Simulation summary

formula, space group, system, theory, result
GeBi2Te4, "R3m, No. 160", -3% biaxial strain in the (0001) plane, GFN1-xTB (tight binding), E_strained − E_unstrained 9.401 meV per atom; mean in-plane stress (negative in compression) -1.795 GPa
NaCoF4, "Cmmm, No. 65", "-1.5% biaxial strain in the (001) plane, other dimensions held", MACE-MPA-0 (machine-learned potential), E_strained − E_unstrained 1.650 meV per atom; mean in-plane stress (negative in compression) -1.308 GPa
trigonal GeSb4Te7, -, +2.4% biaxial strain in the (0001) plane, rVV10, E_strained − E_unstrained 7.578 meV per atom; mean in-plane stress (negative in compression) 1.490 GPa
rock-salt BaS, Fm-3m, +2% uniaxial strain along [110], PBEsol, E_strained − E_unstrained 2.070 meV per atom; axial stress under uniaxial loading (tensile positive) 1.114 GPa
MoTaAs3, "C2/m, No. 12", -0.5% uniaxial strain along [100], PET-MAD-S 1.6 (machine-learned potential), E_strained − E_unstrained 0.171 meV per atom; axial stress under uniaxial loading (tensile positive) -0.587 GPa
ZrTi2GeO8, "P2, No. 3", -1.5% uniaxial strain along [010], LDA, E_strained − E_unstrained 1.307 meV per atom; axial stress under uniaxial loading (tensile positive) -2.409 GPa
MoSe2, -, "atomically thin sheet, +0.5% biaxial strain in its plane", CHGNet 0.3.0 (machine-learned potential), E_strained − E_unstrained 0.549 meV per atom; average in-plane stress (tensile positive) 0.530 N/m
alpha-GeTe, "R3m, No. 160", +1% uniaxial strain along [11-20], LDA, E_strained − E_unstrained 0.642 meV per atom; axial stress under uniaxial loading (tensile positive) 0.798 GPa